Computed values

At the PBEsol level, a (001) film of ThN (about 13 Å thick, with Zr for the outermost Th) shows a work function Φ of 2.9 eV.

According to HSE06, Ta5Mo4Co(110) surface [P4/mmm] (6.8 Å thin film) has a work function Φ of 4.8 eV.

According to MS-PBEl, a thin (11-20)-oriented layer of AlB2 (aluminum diboride) (approximately 8 Å thick, with Cd on the outermost Al sites) has a work function Φ of 4.2 eV.

At the PBEsol level, the (001) surface of TaSi [P213] (7.5 Å film) (remark: doubtful) shows a work function Φ of 4.1 eV.

According to WC, Ti2PtSi2(100) surface [P4/mbm] (6.2 Å thin film) has a work function Φ of 3.8 eV.

At the r²SCAN level, UCuGa(11-20) surface [P6_3/mmc] (6.9 Å thin film) shows a work function Φ of 3.9 eV.

At the r²SCAN level, the (100) surface of IrCo4Al5 [Cmmm] (8.1 Å film) shows a work function Φ of 4.9 eV.

According to r²SCAN+SOC, the (110) surface of Ge2SnTe4 [C2/m] (3.9 Å film) (remark: doubtful) has a work function Φ of 4.7 eV.

At the r²SCAN+SOC level, CaIrGaAl(11-20) surface [R3m] (8.5 Å thin film) shows a work function Φ of 4.1 eV.

According to r²SCAN, LaFeSi2(001) surface [Cmcm] (10.0 Å thin film) (remark: doubtful) has a work function Φ of 3.6 eV.

According to SOGGA, a thin (010)-oriented layer of VNi2Ge (thickness: approx. 8 Å, indexing: ordered cell, substitution: Pd for outermost Ni) has a work function Φ of 4.7 eV.

According to rev-vdW-DF2, the (100) surface of TiTa2NbC4 [I-4m2] (6.6 Å film) has a work function Φ of 3.8 eV.

At the PBEsol level, WCr3Al2C2(11-20) surface [P3m1] (5.7 Å thin film) shows a work function Φ of 4.2 eV.

At the PBEsol level, the (100) surface of AuAg2Sn [I-4m2] (6.5 Å film) shows a work function Φ of 4.4 eV.

At the TASK level, SrCu3(11-20) surface [R-3m] (8.3 Å thin film) shows a work function Φ of 3.0 eV.

At the HSE06 level, a neutral S vacancy (site 1 of 5) in a sheet of Ta2Mo3S10 (30-atom cell) (remark: doubtful) shows a work function Φ of 5.9 eV.